DFT results

crystal	symmetry	method	remark	harmonic average of the effective mass of holes over crystal directions [mₑ]
Sc2Ge2O5	P-3m1, no. 164	rev-vdW-DF2	doubtful	1.803